| crystal | symmetry | system | theory | result |
|---|---|---|---|---|
| NbTe2 | P63/mmc | sheet, 3 layers | r2SCAN+D3(BJ) | ⟨d_NN⟩ 2.794 angstrom; thickness between the outermost atoms 17.18 angstrom; avg. interlayer spacing 6.766 angstrom |
| Al₄Rh₅Zr | P4/mmm | (110)-oriented surface, 8.4 Å thick film | r²SCAN | ⟨d_NN⟩ 2.577 angstrom; film thickness (nucleus to nucleus) 7.196 angstrom; shortest nearest-neighbor distance 2.514 angstrom |
| CuNiZr₂ | P2₁/m | (010)-oriented surface, 8.3 Å thick film | r²SCAN | ⟨d_NN⟩ 2.556 angstrom; film thickness (nucleus to nucleus) 6.351 angstrom; shortest nearest-neighbor distance 2.515 angstrom |
| La₆S₂SbTe₃ | C2/m | (010)-oriented surface, 19.6 Å thick film | r²SCAN | ⟨d_NN⟩ 3.043 angstrom; film thickness (nucleus to nucleus) 18.01 angstrom; shortest nearest-neighbor distance 2.908 angstrom |
| Pb₃Se₄Sn₂Te | R3m | (11-20)-oriented surface, 8.6 Å thick film | HSE | ⟨d_NN⟩ 2.830 angstrom; film thickness (nucleus to nucleus) 6.981 angstrom; shortest nearest-neighbor distance 2.728 angstrom |
| CuGe₂Pt₃Sc₃ | P-62m | (10-10)-oriented surface, 5.7 Å thick film | r²SCAN | ⟨d_NN⟩ 2.534 angstrom; film thickness (nucleus to nucleus) 4.260 angstrom; shortest nearest-neighbor distance 2.483 angstrom |
| Ni4Zn | I4/m | (110) surface, 7.8 Å film | GGA-PBEsol | ⟨d_NN⟩ 2.394 angstrom; film thickness (nucleus to nucleus) 6.781 angstrom; shortest nearest-neighbor distance 2.357 angstrom |
| Sr2YS3 | P-3m1 | (11-20) surface, 8.1 Å film | r²SCAN | ⟨d_NN⟩ 2.794 angstrom; film thickness (nucleus to nucleus) 6.431 angstrom; shortest nearest-neighbor distance 2.634 angstrom |
| Pd₂Si₂Zr | Cmc2₁ | (010)-oriented surface, 11.2 Å thick film | r²SCAN | ⟨d_NN⟩ 2.450 angstrom; film thickness (nucleus to nucleus) 10.08 angstrom; shortest nearest-neighbor distance 2.320 angstrom |
| barium zinc oxysulfide | Pca2₁ | (100)-oriented surface, 15.6 Å thick film | HSE | ⟨d_NN⟩ 2.205 angstrom; film thickness (nucleus to nucleus) 13.24 angstrom; shortest nearest-neighbor distance 1.871 angstrom |
| AlInN₄Sc₂ | P4/mmm | (110)-oriented surface, 11.1 Å thick film | HSE | ⟨d_NN⟩ 2.100 angstrom; film thickness (nucleus to nucleus) 9.133 angstrom; shortest nearest-neighbor distance 1.981 angstrom |
| C₃Nb₂V₂ | C2/m | (001)-oriented surface, 10.0 Å thick film | r²SCAN | ⟨d_NN⟩ 2.021 angstrom; film thickness (nucleus to nucleus) 8.228 angstrom; shortest nearest-neighbor distance 1.895 angstrom |
| Cu₂S₃Si | Fdd2 | (010)-oriented surface, 16.5 Å thick film | HSE | ⟨d_NN⟩ 2.166 angstrom; film thickness (nucleus to nucleus) 15.52 angstrom; shortest nearest-neighbor distance 2.060 angstrom |
| RhS₂Te | R-3m | (11-20)-oriented surface, 10.6 Å thick film | r²SCAN | ⟨d_NN⟩ 2.402 angstrom; film thickness (nucleus to nucleus) 8.797 angstrom; shortest nearest-neighbor distance 2.242 angstrom |
| Al₅NiPt₃ | P3m1 | (11-20)-oriented surface, 6.2 Å thick film | r²SCAN | ⟨d_NN⟩ 2.438 angstrom; film thickness (nucleus to nucleus) 4.485 angstrom; shortest nearest-neighbor distance 2.387 angstrom |
| Al2SiTe | I-42d | (110) surface, 18.9 Å film | HSE | ⟨d_NN⟩ 2.494 angstrom; film thickness (nucleus to nucleus) 17.56 angstrom; shortest nearest-neighbor distance 2.384 angstrom |